1. clean RuAl(110) slab, surface Ru atom (bonded to 6 Al and 4 Ru, and to N of the adsorbate; 0.2 Å above the adsorbate-free surface's top heavy atom) beside reacted SiMe3(NHSiMe3) (split into C5H16NSi2 (on Ru) and CH3 (on Ru)), coverage 1.00 per nm²: r2SCAN ΔSCF on r2SCAN+rVV10 geometries (remark: its lab check passed, but had no case like this; its calibration, in a metal, may not carry over; other products may be lower) Ru 3d5/2 binding energy (referenced to the Fermi level, calibrated to one measured line) 278.91 eV
2. bare Ru(0001), surface Ru atom (bonded to 9 Ru, and to Ta of the adsorbate; 0.1 Å below the adsorbate-free surface's top heavy atom) beside intact adsorbed TaCl5, coverage 0.99 per nm²: RPBE ΔSCF on r2SCAN+rVV10 geometries (remark: its lab check passed, but had no case like this) Ru 3d5/2 binding energy (referenced to the Fermi level, calibrated to one measured line) 279.62 eV, Ru 3d5/2 relative binding energy (substrate line set to zero) -0.38 eV